DFT results

HSE06 on r²SCAN+rVV10 geometries run on Y,Nb-codoped polar orthorhombic HfO2 (Pca2₁) with 6.25% Y and 6.25% Nb on the cation sites, clamped to the polar phase's (001) plane at 0% biaxial strain, in its own lowest orientation, one quasi-random Hf28Y2Nb2O64 cell (remark: not checked against measurements) finished: energy relative to the polar orthorhombic Pca2_1 film = 0.0 meV per formula unit
DFT-LDA run on antipolar orthorhombic (Pbca) HfO2 with Sc on 6.25% of the cation sites and compensating vacancies on 1.56% of the O sites, clamped to the polar phase's (111) plane at +1% biaxial strain, in its own lowest orientation, one quasi-random Hf30Sc2O63 cell (remark: not checked against measurements) finished: energy relative to the polar orthorhombic Pca2_1 film = -8.6 meV per formula unit
DFT-LDA run on HfO2 with the monoclinic P21/c structure, Ca acceptors on 6.25% of the cation sublattice, O-site vacancies (3.12%) providing charge compensation, clamped to the polar phase's (111) plane at +2% biaxial strain, in its own lowest orientation, one quasi-random Hf30Ca2O62 cell (remark: not checked against measurements) finished: energy relative to the polar orthorhombic Pca2_1 film = 1.5 meV per formula unit
HSE06 on r²SCAN+rVV10 geometries run on Er-doped, O-deficient tetragonal Hf0.5Zr0.5O2 (P42/nmc) with Er on 6.25% of cation sites and compensating vacancies on 1.56% of O sites, clamped to the polar phase's (111) plane at -2% biaxial strain, in its own lowest orientation, one quasi-random Hf15Zr15Er2O63 cell (remark: the same calculation in r2SCAN+rVV10 missed its lab check; the tetragonal cell is distorted, and is tetragonal only on average) finished: energy relative to the polar orthorhombic Pca2_1 film = -3.9 meV per formula unit
GGA-PBEsol run on Ce-doped m-ZrO2 (P21/c), 6.25 cat% Ce, clamped to the polar phase's (111) plane at +1% biaxial strain, in its own lowest orientation, one quasi-random Zr30Ce2O64 cell (remark: not checked against measurements) finished: energy relative to the polar orthorhombic Pca2_1 film = 21.8 meV per formula unit
r²SCAN run on antipolar orthorhombic (Pbca) ZrO2 with Sr on 6.25% of the cation sites and compensating vacancies on 3.12% of the O sites, clamped to the polar phase's (111) plane at 0% biaxial strain, in its own lowest orientation, one quasi-random Zr30Sr2O62 cell (remark: not checked against measurements) finished: energy relative to the polar orthorhombic Pca2_1 film = -18.7 meV per formula unit
DFT-LDA run on orthorhombic antipolar Hf0.5Zr0.5O2 (space group No. 61, Pbca) containing barium on 3.12% of its cation sites and charge-balancing oxygen vacancies on 1.56% of its O sites, clamped to the polar phase's (111) plane at +1% biaxial strain, in its own lowest orientation, one quasi-random Zr16Hf15BaO63 cell (remark: not checked against measurements) finished: energy relative to the polar orthorhombic Pca2_1 film = -8.9 meV per formula unit
HSE06 on r²SCAN+rVV10 geometries run on antipolar Hf0.5Zr0.5O2 (Pbca, No. 61) with 3.12% N occupancy of the anion positions and 1.56% of the O positions unoccupied to compensate, clamped to the polar phase's (001) plane at -2% biaxial strain, in its own lowest orientation, one quasi-random Hf16Zr16O61N2 cell (remark: not checked against measurements) finished: energy relative to the polar orthorhombic Pca2_1 film = -42.3 meV per formula unit
GGA-PBEsol run on tetragonal (P42/nmc) Hf0.5Zr0.5O2 with La on 12.5% of the cation sites and compensating vacancies on 3.12% of the O sites, clamped to the polar phase's (111) plane at 0% biaxial strain, in its own lowest orientation, one quasi-random Hf14Zr14La4O62 cell (remark: the same calculation in r2SCAN+rVV10 missed its lab check; the tetragonal cell is distorted, and is tetragonal only on average) finished: energy relative to the polar orthorhombic Pca2_1 film = -30.4 meV per formula unit
r²SCAN run on non-polar Pbcn phase of Hf0.5Zr0.5O2, clamped to the polar phase's (101) plane at +3% biaxial strain, in its own lowest orientation, one quasi-random Hf16Zr16O64 cell (remark: not checked against measurements) finished: energy relative to the polar orthorhombic Pca2_1 film = -12.7 meV per formula unit
DFT-LDA run on HfO2 with the monoclinic P21/c structure, Be acceptors on 3.12% of the cation sublattice, O-site vacancies (1.56%) providing charge compensation, clamped to the polar phase's (001) plane at -2% biaxial strain, in its own lowest orientation, one quasi-random Hf31BeO63 cell (remark: not checked against measurements) finished: energy relative to the polar orthorhombic Pca2_1 film = -56.8 meV per formula unit
r²SCAN+rVV10 run on polar Pca2₁ phase of ZrO2 with 6.25 cat.% Sn, clamped to the polar phase's (001) plane at -2% biaxial strain, in its own lowest orientation, one quasi-random Zr30Sn2O64 cell (remark: not checked against measurements) finished: energy relative to the polar orthorhombic Pca2_1 film = -20.9 meV per formula unit
GGA-PBEsol run on polar orthorhombic (Pca21) Hf0.5Zr0.5O2 with Ba on 6.25% of the cation sites and compensating vacancies on 3.12% of the O sites, clamped to the polar phase's (111) plane at 0% biaxial strain, in its own lowest orientation, one quasi-random Hf15Zr15Ba2O62 cell (remark: not checked against measurements) finished: energy relative to the polar orthorhombic Pca2_1 film = 0.0 meV per formula unit
GGA-PBEsol run on ZrO2 with the monoclinic P21/c structure, La acceptors on 12.5% of the cation sublattice, O-site vacancies (3.12%) providing charge compensation, clamped to the polar phase's (001) plane at +2% biaxial strain, in its own lowest orientation, one quasi-random Zr28La4O62 cell (remark: not checked against measurements; the polar phase is strongly distorted) finished: energy relative to the polar orthorhombic Pca2_1 film = -35.4 meV per formula unit
HSE06 on r²SCAN+rVV10 geometries run on Sn-doped antipolar orthorhombic Pbca HfO2 with 6.25% of the cation sites occupied by Sn, clamped to the polar phase's (001) plane at -2% biaxial strain, in its own lowest orientation, one quasi-random Hf30Sn2O64 cell (remark: not checked against measurements) finished: energy relative to the polar orthorhombic Pca2_1 film = -50.9 meV per formula unit
GGA-PBEsol run on orthorhombic antipolar HfO2 (space group No. 61, Pbca) containing gadolinium on 12.5% of its cation sites and charge-balancing oxygen vacancies on 3.12% of its O sites, clamped to the polar phase's (111) plane at +2% biaxial strain, in its own lowest orientation, one quasi-random Hf28Gd4O62 cell (remark: not checked against measurements) finished: energy relative to the polar orthorhombic Pca2_1 film = -10.2 meV per formula unit
GGA-PBEsol run on antipolar orthorhombic (Pbca) HfO2 with Nd on 6.25% of the cation sites and compensating vacancies on 1.56% of the O sites, clamped to the polar phase's (001) plane at -2% biaxial strain, in its own lowest orientation, one quasi-random Hf30Nd2O63 cell (remark: not checked against measurements) finished: energy relative to the polar orthorhombic Pca2_1 film = -38.5 meV per formula unit
r²SCAN run on orthorhombic antipolar HfO2 (space group No. 61, Pbca) containing strontium on 6.25% of its cation sites and charge-balancing oxygen vacancies on 3.12% of its O sites, clamped to the polar phase's (001) plane at +2% biaxial strain, in its own lowest orientation, one quasi-random Hf30Sr2O62 cell (remark: not checked against measurements) finished: energy relative to the polar orthorhombic Pca2_1 film = -27.8 meV per formula unit
r²SCAN+rVV10 run on polar orthorhombic (Pca21) Hf0.5Zr0.5O2 with Mg on 6.25% of the cation sites and compensating vacancies on 3.12% of the O sites, clamped to the polar phase's (001) plane at +2% biaxial strain, in its own lowest orientation, one quasi-random Hf15Zr15Mg2O62 cell (remark: not checked against measurements) finished: energy relative to the polar orthorhombic Pca2_1 film = -14.5 meV per formula unit
HSE06 on r²SCAN+rVV10 geometries run on orthorhombic antipolar Hf0.5Zr0.5O2 (space group No. 61, Pbca) containing gadolinium on 12.5% of its cation sites and charge-balancing oxygen vacancies on 3.12% of its O sites, clamped to the polar phase's (001) plane at -2% biaxial strain, in its own lowest orientation, one quasi-random Hf14Zr14Gd4O62 cell (remark: not checked against measurements) finished: energy relative to the polar orthorhombic Pca2_1 film = -31.7 meV per formula unit
GGA-PBEsol run on orthorhombic antipolar HfO2 (space group No. 61, Pbca) containing barium on 6.25% of its cation sites and charge-balancing oxygen vacancies on 3.12% of its O sites, clamped to the polar phase's (001) plane at 0% biaxial strain, in its own lowest orientation, one quasi-random Hf30Ba2O62 cell (remark: not checked against measurements) finished: energy relative to the polar orthorhombic Pca2_1 film = -23.2 meV per formula unit
r²SCAN+rVV10 run on orthorhombic antipolar HfO2 (space group No. 61, Pbca) containing aluminum on 12.5% of its cation sites and charge-balancing oxygen vacancies on 3.12% of its O sites, clamped to the polar phase's (001) plane at 0% biaxial strain, in its own lowest orientation, one quasi-random Hf28Al4O62 cell (remark: not checked against measurements; a more distorted form of the stress-free polar phase is lower) finished: energy relative to the polar orthorhombic Pca2_1 film = 5.4 meV per formula unit
r²SCAN+rVV10 run on tetragonal (P42/nmc) ZrO2 with Nd on 6.25% of the cation sites and compensating vacancies on 1.56% of the O sites, clamped to the polar phase's (111) plane at +2% biaxial strain, in its own lowest orientation, one quasi-random Zr30Nd2O63 cell (remark: this method missed its lab check; the tetragonal cell is distorted, and is tetragonal only on average) finished: energy relative to the polar orthorhombic Pca2_1 film = -11.4 meV per formula unit
r²SCAN+rVV10 run on orthorhombic antipolar ZrO2 (space group No. 61, Pbca) containing beryllium on 3.12% of its cation sites and charge-balancing oxygen vacancies on 1.56% of its O sites, clamped to the polar phase's (001) plane at -2% biaxial strain, in its own lowest orientation, one quasi-random Zr31BeO63 cell (remark: not checked against measurements) finished: energy relative to the polar orthorhombic Pca2_1 film = -41.9 meV per formula unit
GGA-PBEsol run on Er-doped, O-deficient tetragonal ZrO2 (P42/nmc) with Er on 6.25% of cation sites and compensating vacancies on 1.56% of O sites, clamped to the polar phase's (001) plane at 0% biaxial strain, in its own lowest orientation, one quasi-random Zr30Er2O63 cell (remark: the same calculation in r2SCAN+rVV10 missed its lab check) finished: energy relative to the polar orthorhombic Pca2_1 film = 10.3 meV per formula unit
HSE06 on r²SCAN+rVV10 geometries run on antipolar orthorhombic (Pbca) HfO2 with Mg on 6.25% of the cation sites and compensating vacancies on 3.12% of the O sites, clamped to the polar phase's (111) plane at +2% biaxial strain, in its own lowest orientation, one quasi-random Hf30Mg2O62 cell (remark: not checked against measurements) finished: energy relative to the polar orthorhombic Pca2_1 film = 4.3 meV per formula unit
r²SCAN run on non-polar orthorhombic (Pbcn) HfO2 with Y on 6.25% of the cation sites and Ta on 6.25% of the cation sites, clamped to the polar phase's (001) plane at 0% biaxial strain, in its own lowest orientation, one quasi-random Hf28Y2Ta2O64 cell (remark: not checked against measurements) finished: energy relative to the polar orthorhombic Pca2_1 film = 34.5 meV per formula unit
r²SCAN+rVV10 run on orthorhombic antipolar HfO2 (space group No. 61, Pbca) containing gadolinium on 6.25% of its cation sites and charge-balancing oxygen vacancies on 1.56% of its O sites, clamped to the polar phase's (111) plane at +1% biaxial strain, in its own lowest orientation, one quasi-random Hf30Gd2O63 cell (remark: not checked against measurements) finished: energy relative to the polar orthorhombic Pca2_1 film = -13.9 meV per formula unit
r²SCAN+rVV10 run on orthorhombic antipolar Hf0.5Zr0.5O2 (space group No. 61, Pbca) containing scandium on 12.5% of its cation sites and charge-balancing oxygen vacancies on 3.12% of its O sites, clamped to the polar phase's (111) plane at +2% biaxial strain, in its own lowest orientation, one quasi-random Hf14Zr14Sc4O62 cell (remark: not checked against measurements; the polar phase is strongly distorted) finished: energy relative to the polar orthorhombic Pca2_1 film = -8.0 meV per formula unit
HSE06 on r²SCAN+rVV10 geometries run on (La,Nb)-codoped HfO2 in the non-polar Pbcn phase, with La on 6.25% and Nb on 6.25% of cation sites, clamped to the polar phase's (001) plane at 0% biaxial strain, in its own lowest orientation, one quasi-random Hf28La2Nb2O64 cell (remark: not checked against measurements) finished: energy relative to the polar orthorhombic Pca2_1 film = 1.5 meV per formula unit
r²SCAN run on polar orthorhombic (Pca21) HfO2 with Ti on 12.5% of the cation sites, clamped to the polar phase's (001) plane at 0% biaxial strain, in its own lowest orientation, one quasi-random Hf28Ti4O64 cell (remark: not checked against measurements) finished: energy relative to the polar orthorhombic Pca2_1 film = 0.0 meV per formula unit
HSE06 on r²SCAN+rVV10 geometries run on Pca2₁ ZrO2 with an uncompensated oxygen-vacancy concentration of 1.56% of the O sublattice, clamped to the polar phase's (111) plane at 0% biaxial strain, in its own lowest orientation, Zr32O63 cell (remark: not checked against measurements) finished: energy relative to the polar orthorhombic Pca2_1 film = 0.0 meV per formula unit